{"formula": "low-density a-InGaZnO₄ model with ρ = 4.75 g·cm⁻³", "case": "O atom (bonded to 1 In, 1 Ga and 1 Zn; 3.13 Å from the defect) at an O vacancy (charge 0; the missing O was bonded to 1 In, 1 Ga and 1 Zn; nearest metals In at 1.6 Å, Ga at 1.7 Å, Zn at 1.8 Å, In at 3.7 Å and Zn at 4.0 Å)", "xc": "r2SCAN meta-GGA", "remark": "not checked against measurements; a learned potential made the glass; with the core hole its sign may differ", "initial-state O 1s binding-energy shift (relative to its element's mean in the defect-free film) [eV]": -0.26, "initial-state O 1s binding-energy shift (relative to the same atom without the defect) [eV]": 0.22}
{"formula": "amorphous In-Ga-Zn oxide (In:Ga:Zn = 1:1:2)", "case": "O atom (bonded to 1 In and 3 Zn; 3.91 Å from the defect) at an O vacancy holding two H (charge +2; as one H on metal and a hydroxyl; the missing O was bonded to 2 In and 2 Zn; nearest metals In at 2.0 Å, Zn at 2.5 Å, In at 2.8 Å, Zn at 3.1 Å and Zn at 3.5 Å)", "xc": "r2SCAN meta-GGA", "remark": "not checked against measurements; a learned potential made the glass; without the cell's charged background, about 0.2 eV higher per unit of positive charge; with the core hole its sign may differ", "initial-state O 1s binding-energy shift (relative to its element's mean in the defect-free film) [eV]": -0.01, "initial-state O 1s binding-energy shift (relative to the same atom without the defect) [eV]": 0.04}
{"formula": "amorphous In-Ga-Zn oxide (In:Ga:Zn = 1:2:1)", "case": "O atom (bonded to 1 In, 2 Ga and 1 Zn; 2.62 Å from the defect) at an O vacancy holding two H (charge 0; as two H on metals; the missing O was bonded to 1 In, 2 Ga and 1 Zn; nearest metals Ga at 1.8 Å, Ga at 2.1 Å, In at 2.1 Å, Zn at 2.6 Å and Zn at 3.6 Å)", "xc": "r2SCAN meta-GGA", "remark": "not checked against measurements; a learned potential made the glass; with the core hole its sign may differ", "initial-state O 1s binding-energy shift (relative to its element's mean in the defect-free film) [eV]": 0.28, "initial-state O 1s binding-energy shift (relative to the same atom without the defect) [eV]": -0.15}
{"formula": "In-Ga-Zn oxide (amorphous, 1:1:4 metal atomic ratio)", "case": "O atom (bonded to 1 Ga and 3 Zn; 2.81 Å from the defect) at interstitial H (charge -1; as H on metal; nearest metals Ga at 1.5 Å, Ga at 2.3 Å, Zn at 2.5 Å, Zn at 3.0 Å and Ga at 3.1 Å)", "xc": "r2SCAN meta-GGA", "remark": "not checked against measurements; a learned potential made the glass; usually not the lowest form at this charge; without the cell's charged background, about 0.2 eV higher per unit of positive charge; with the core hole its sign may differ", "initial-state O 1s binding-energy shift (relative to its element's mean in the defect-free film) [eV]": 0.11, "initial-state O 1s binding-energy shift (relative to the same atom without the defect) [eV]": -0.18}
{"formula": "amorphous In-Zn-O with In:Zn = 5:1", "case": "O atom (bonded to 4 In and 1 Zn; 2.96 Å from the defect) at interstitial H (charge +1; as a hydroxyl; nearest metals In at 2.4 Å, Zn at 2.5 Å, In at 2.6 Å, Zn at 2.9 Å and In at 3.2 Å)", "xc": "r2SCAN meta-GGA", "remark": "not checked against measurements; a learned potential made the glass; without the cell's charged background, about 0.2 eV higher per unit of positive charge; with the core hole its sign may differ", "initial-state O 1s binding-energy shift (relative to its element's mean in the defect-free film) [eV]": 0.02, "initial-state O 1s binding-energy shift (relative to the same atom without the defect) [eV]": 0.05}
{"formula": "In-Ga-Zn oxide (amorphous, 2:1:1 metal atomic ratio)", "case": "O atom (bonded to 1 In and 2 Ga; 3.26 Å from the defect) at interstitial H (charge -1; as H on metal; nearest metals Ga at 1.6 Å, In at 2.1 Å, Ga at 2.9 Å, Ga at 3.3 Å and Ga at 3.7 Å)", "xc": "r2SCAN meta-GGA", "remark": "not checked against measurements; a learned potential made the glass; usually not the lowest form at this charge; includes a lasting rearrangement of the glass; without the cell's charged background, about 0.2 eV higher per unit of positive charge; with the core hole its sign may differ", "initial-state O 1s binding-energy shift (relative to its element's mean in the defect-free film) [eV]": 0.21, "initial-state O 1s binding-energy shift (relative to the same atom without the defect) [eV]": 0.02}
{"formula": "In-Ga-Zn oxide (amorphous, 5:1:3 metal atomic ratio)", "case": "O atom (bonded to 2 In and 2 Zn; 3.30 Å from the defect) at an O vacancy (charge +2; the missing O was bonded to 2 In and 1 Zn; nearest metals Zn at 2.2 Å, In at 2.3 Å, In at 2.7 Å, Zn at 3.2 Å and In at 3.3 Å)", "xc": "r2SCAN meta-GGA", "remark": "not checked against measurements; a learned potential made the glass; without the cell's charged background, about 0.2 eV higher per unit of positive charge; with the core hole its sign may differ", "initial-state O 1s binding-energy shift (relative to its element's mean in the defect-free film) [eV]": -0.32, "initial-state O 1s binding-energy shift (relative to the same atom without the defect) [eV]": 0.09}
{"formula": "In₂O₃ in the amorphous state", "case": "O atom (bonded to 4 In; to 3 In without the defect; 3.17 Å from the defect) at interstitial H (charge -1; as a hydroxyl; nearest metals In at 2.7 Å, In at 2.9 Å, In at 2.9 Å, In at 3.0 Å and In at 3.2 Å)", "xc": "r2SCAN meta-GGA", "remark": "not checked against measurements; a learned potential made the glass; the structure isn't a minimum in HSE06; it may ionize in a larger cell; metals trap two of the electrons, and in HSE06 such forms are almost never as stable as charge +1; includes a lasting rearrangement of the glass; without the cell's charged background, about 0.2 eV higher per unit of positive charge; with the core hole its sign may differ", "initial-state O 1s binding-energy shift (relative to its element's mean in the defect-free film) [eV]": 0.25, "initial-state O 1s binding-energy shift (relative to the same atom without the defect) [eV]": 0.20}
{"formula": "In-Ga-Zn oxide (amorphous, 10:1:1 metal atomic ratio)", "case": "O atom (of a hydroxyl; neighbours In at 2.24 Å (which has 5 O), In at 2.29 Å (6 O), In at 2.34 Å (6 O); H at 0.974 Å; 0.97 Å from the defect) at interstitial H (charge +1; as a hydroxyl; nearest metals In at 2.6 Å, In at 2.7 Å, In at 2.8 Å, Ga at 3.0 Å and In at 3.2 Å)", "xc": "r2SCAN meta-GGA", "remark": "not checked against measurements; a learned potential made the glass; without the cell's charged background, about 0.2 eV higher per unit of positive charge; with the core hole its sign may differ", "initial-state O 1s binding-energy shift (relative to its element's mean in the defect-free film) [eV]": 1.53, "initial-state O 1s binding-energy shift (relative to the same atom without the defect) [eV]": 1.92}
{"formula": "In-Ga-Zn oxide (amorphous, 2:1:3 metal atomic ratio)", "case": "O atom (bonded to 1 Ga and 3 Zn; 3.77 Å from the defect) at interstitial H (charge -1; as a hydroxyl; nearest metals Zn at 2.4 Å, Zn at 2.5 Å, In at 2.6 Å, In at 2.6 Å and In at 2.7 Å)", "xc": "r2SCAN meta-GGA", "remark": "not checked against measurements; a learned potential made the glass; metals trap two of the electrons, and in HSE06 such forms are almost never as stable as charge +1; includes a lasting rearrangement of the glass; without the cell's charged background, about 0.2 eV higher per unit of positive charge; with the core hole its sign may differ", "initial-state O 1s binding-energy shift (relative to its element's mean in the defect-free film) [eV]": -0.02, "initial-state O 1s binding-energy shift (relative to the same atom without the defect) [eV]": -0.19}
{"formula": "amorphous Ga-Zn-O with Ga:Zn = 1:1", "case": "O atom (bonded to 2 Ga and 2 Zn; 2.43 Å from the defect) at interstitial H (charge -1; as a hydroxyl; nearest metals Ga at 2.4 Å, Zn at 2.4 Å, Zn at 2.7 Å, Zn at 3.1 Å and Zn at 3.2 Å)", "xc": "r2SCAN meta-GGA", "remark": "not checked against measurements; a learned potential made the glass; metals trap two of the electrons, and in HSE06 such forms are almost never as stable as charge +1; includes a lasting rearrangement of the glass; without the cell's charged background, about 0.2 eV higher per unit of positive charge; with the core hole its sign may differ", "initial-state O 1s binding-energy shift (relative to its element's mean in the defect-free film) [eV]": -0.05, "initial-state O 1s binding-energy shift (relative to the same atom without the defect) [eV]": 0.08}
{"formula": "In-Ga-Zn oxide (amorphous, 2:1:2 metal atomic ratio)", "case": "O atom (bonded to 2 In, 1 Ga and 1 Zn; 3.16 Å from the defect) at an O vacancy (charge 0; the missing O was bonded to 1 In and 3 Zn; nearest metals Zn at 1.5 Å, Zn at 1.6 Å, In at 2.0 Å, Zn at 3.1 Å and Ga at 3.6 Å)", "xc": "r2SCAN meta-GGA", "remark": "not checked against measurements; a learned potential made the glass; with the core hole its sign may differ", "initial-state O 1s binding-energy shift (relative to its element's mean in the defect-free film) [eV]": 0.34, "initial-state O 1s binding-energy shift (relative to the same atom without the defect) [eV]": -0.08}
{"formula": "amorphous In-Ga-O with In:Ga = 1:1", "case": "O atom (bonded to 1 In and 2 Ga; 2.55 Å from the defect) at an O vacancy holding one H (charge -1; as H on metal; the missing O was bonded to 3 In and 1 Ga; nearest metals Ga at 1.7 Å, In at 1.8 Å, In at 2.5 Å, Ga at 3.6 Å and Ga at 3.7 Å)", "xc": "r2SCAN meta-GGA", "remark": "not checked against measurements; a learned potential made the glass; metals trap two of the electrons, and in HSE06 such forms are almost never as stable as charge +1; without the cell's charged background, about 0.2 eV higher per unit of positive charge; with the core hole its sign may differ", "initial-state O 1s binding-energy shift (relative to its element's mean in the defect-free film) [eV]": -0.13, "initial-state O 1s binding-energy shift (relative to the same atom without the defect) [eV]": 0.28}
{"formula": "In-Ga-Zn oxide (amorphous, 3:1:2 metal atomic ratio)", "case": "O atom (bonded to 2 In and 2 Zn; to 1 In and 2 Zn without the defect; 2.50 Å from the defect) at interstitial H (charge -1; as H on metal; nearest metals Zn at 1.7 Å, In at 2.0 Å, Ga at 2.9 Å, Zn at 2.9 Å and Zn at 3.2 Å)", "xc": "r2SCAN meta-GGA", "remark": "not checked against measurements; a learned potential made the glass; usually not the lowest form at this charge; without the cell's charged background, about 0.2 eV higher per unit of positive charge; with the core hole its sign may differ", "initial-state O 1s binding-energy shift (relative to its element's mean in the defect-free film) [eV]": -0.29, "initial-state O 1s binding-energy shift (relative to the same atom without the defect) [eV]": -0.12}
{"formula": "amorphous In-Ga-O with In:Ga = 3:1", "case": "O atom (neighbours Ga at 1.86 Å (which has 4 O), In at 2.16 Å (5 O), In at 2.26 Å (6 O); 2.71 Å from the defect) at an O vacancy holding one H (charge -1; as H on metal; the missing O was bonded to 2 In and 2 Ga; nearest metals Ga at 2.0 Å, In at 2.2 Å, In at 2.4 Å, Ga at 2.5 Å and Ga at 3.3 Å)", "xc": "r2SCAN meta-GGA", "remark": "not checked against measurements; a learned potential made the glass; it may ionize in a larger cell; metals trap two of the electrons, and in HSE06 such forms are almost never as stable as charge +1; includes a lasting rearrangement of the glass; without the cell's charged background, about 0.2 eV higher per unit of positive charge; with the core hole its sign may differ", "initial-state O 1s binding-energy shift (relative to its element's mean in the defect-free film) [eV]": 0.57, "initial-state O 1s binding-energy shift (relative to the same atom without the defect) [eV]": 0.73}
{"formula": "amorphous In-Zn-O with In:Zn = 2:1", "case": "O atom (neighbours In at 2.12 Å (which has 5 O), In at 2.18 Å (6 O), In at 2.22 Å (5 O), In at 2.23 Å (6 O); 2.38 Å from the defect) at an O vacancy (charge +2; the missing O was bonded to 3 In and 1 Zn; nearest metals Zn at 1.9 Å, In at 2.1 Å, In at 2.4 Å, In at 2.9 Å and In at 3.3 Å)", "xc": "r2SCAN meta-GGA", "remark": "not checked against measurements; a learned potential made the glass; includes a lasting rearrangement of the glass; without the cell's charged background, about 0.2 eV higher per unit of positive charge; with the core hole its sign may differ", "initial-state O 1s binding-energy shift (relative to its element's mean in the defect-free film) [eV]": 0.34, "initial-state O 1s binding-energy shift (relative to the same atom without the defect) [eV]": 0.80}
{"formula": "amorphous In-Ga-O with In:Ga = 2:1", "case": "O atom (bonded to 3 In and 1 Ga; 2.67 Å from the defect) at interstitial H (charge +1; as a hydroxyl; nearest metals In at 2.5 Å, In at 2.6 Å, Ga at 2.6 Å, In at 2.6 Å and In at 2.7 Å)", "xc": "r2SCAN meta-GGA", "remark": "not checked against measurements; a learned potential made the glass; without the cell's charged background, about 0.2 eV higher per unit of positive charge; with the core hole its sign may differ", "initial-state O 1s binding-energy shift (relative to its element's mean in the defect-free film) [eV]": 0.20, "initial-state O 1s binding-energy shift (relative to the same atom without the defect) [eV]": 0.12}
{"formula": "amorphous In-Ga-Zn oxide (In:Ga:Zn = 3:1:1)", "case": "O atom (of a hydroxyl; neighbours In at 2.20 Å (which has 5 O), In at 2.26 Å (5 O), In at 2.36 Å (4 O); H at 0.972 Å; 0.97 Å from the defect) at an O vacancy holding two H (charge +2; as one H on metal and a hydroxyl; the missing O was bonded to 2 In and 2 Zn; nearest metals In at 2.0 Å, Zn at 2.2 Å, In at 2.4 Å, Zn at 2.7 Å and Zn at 3.1 Å)", "xc": "r2SCAN meta-GGA", "remark": "not checked against measurements; a learned potential made the glass; without the cell's charged background, about 0.2 eV higher per unit of positive charge; with the core hole its sign may differ", "initial-state O 1s binding-energy shift (relative to its element's mean in the defect-free film) [eV]": 1.31, "initial-state O 1s binding-energy shift (relative to the same atom without the defect) [eV]": 1.73}
{"formula": "In-Ga-Zn oxide (amorphous, 2:2:1 metal atomic ratio)", "case": "O atom (bonded to 2 Ga and 1 Zn; 3.71 Å from the defect) at interstitial H (charge +1; as a hydroxyl; nearest metals Zn at 2.4 Å, In at 2.4 Å, Zn at 2.6 Å, Ga at 2.7 Å and Zn at 2.9 Å)", "xc": "r2SCAN meta-GGA", "remark": "not checked against measurements; a learned potential made the glass; without the cell's charged background, about 0.2 eV higher per unit of positive charge; with the core hole its sign may differ", "initial-state O 1s binding-energy shift (relative to its element's mean in the defect-free film) [eV]": 0.03, "initial-state O 1s binding-energy shift (relative to the same atom without the defect) [eV]": -0.14}
{"formula": "In-Ga-Zn oxide (amorphous, 4:2:3 metal atomic ratio)", "case": "O atom (bonded to 2 In and 2 Zn; 3.67 Å from the defect) at an O vacancy (charge 0; the missing O was bonded to 3 In and 1 Zn; nearest metals In at 1.8 Å, Zn at 1.8 Å, In at 2.5 Å, In at 3.1 Å and Zn at 3.6 Å)", "xc": "r2SCAN meta-GGA", "remark": "not checked against measurements; a learned potential made the glass; with the core hole its sign may differ", "initial-state O 1s binding-energy shift (relative to its element's mean in the defect-free film) [eV]": 0.11, "initial-state O 1s binding-energy shift (relative to the same atom without the defect) [eV]": -0.04}
{"formula": "amorphous In-Zn-O with In:Zn = 1:2", "case": "O atom (bonded to 2 In and 2 Zn; 3.41 Å from the defect) at interstitial H (charge +1; as a hydroxyl; nearest metals Zn at 2.5 Å, In at 2.5 Å, In at 2.7 Å, In at 2.7 Å and In at 2.8 Å)", "xc": "r2SCAN meta-GGA", "remark": "not checked against measurements; a learned potential made the glass; without the cell's charged background, about 0.2 eV higher per unit of positive charge; with the core hole its sign may differ", "initial-state O 1s binding-energy shift (relative to its element's mean in the defect-free film) [eV]": 0.37, "initial-state O 1s binding-energy shift (relative to the same atom without the defect) [eV]": 0.01}
{"formula": "amorphous In-Zn-O with In:Zn = 1:1", "case": "O atom (bonded to 3 In; 2.88 Å from the defect) at interstitial H (charge +1; as a hydroxyl; nearest metals In at 2.5 Å, In at 2.6 Å, In at 2.9 Å, In at 3.2 Å and Zn at 3.2 Å)", "xc": "r2SCAN meta-GGA", "remark": "not checked against measurements; a learned potential made the glass; includes a lasting rearrangement of the glass; without the cell's charged background, about 0.2 eV higher per unit of positive charge; with the core hole its sign may differ", "initial-state O 1s binding-energy shift (relative to its element's mean in the defect-free film) [eV]": -0.20, "initial-state O 1s binding-energy shift (relative to the same atom without the defect) [eV]": -0.09}
{"formula": "In-Ga-Zn oxide (amorphous, 5:1:6 metal atomic ratio)", "case": "O atom (bonded to 3 In; to 2 In and 1 Zn without the defect; 1.52 Å from the defect) at interstitial H (charge -1; as a hydroxyl; nearest metals Zn at 2.3 Å, In at 2.6 Å, In at 2.8 Å, Zn at 2.9 Å and In at 2.9 Å)", "xc": "r2SCAN meta-GGA", "remark": "not checked against measurements; a learned potential made the glass; it may ionize in a larger cell; metals trap two of the electrons, and in HSE06 such forms are almost never as stable as charge +1; without the cell's charged background, about 0.2 eV higher per unit of positive charge; with the core hole its sign may differ", "initial-state O 1s binding-energy shift (relative to its element's mean in the defect-free film) [eV]": -0.39, "initial-state O 1s binding-energy shift (relative to the same atom without the defect) [eV]": -0.34}
{"formula": "In-Ga-Zn oxide (amorphous, 1:3:6 metal atomic ratio)", "case": "O atom (bonded to 4 Zn; 3.74 Å from the defect) at an O vacancy holding two H (charge +2; as one H on metal and a hydroxyl; the missing O was bonded to 1 Ga and 3 Zn; nearest metals Ga at 1.7 Å, Zn at 2.0 Å, Zn at 2.1 Å, Zn at 2.4 Å and Ga at 3.3 Å)", "xc": "r2SCAN meta-GGA", "remark": "not checked against measurements; a learned potential made the glass; includes a lasting rearrangement of the glass; without the cell's charged background, about 0.2 eV higher per unit of positive charge; with the core hole its sign may differ", "initial-state O 1s binding-energy shift (relative to its element's mean in the defect-free film) [eV]": 0.57, "initial-state O 1s binding-energy shift (relative to the same atom without the defect) [eV]": -0.11}